PBEsol run on CrGeO4 [I41md, no. 109], (110) slab, 8.8 Å film finished: density of states within about 0.2 eV of the Fermi level = 0.312 states/eV per atom, spin polarisation near the Fermi level = 100 %, largest spin moment on one atom = 1.985 μB
PBEsol run on ordered GaP0.6As0.4 [Imm2, no. 44] (remark: without LO-TO splitting) finished: highest zone-center phonon frequency = 376 cm⁻¹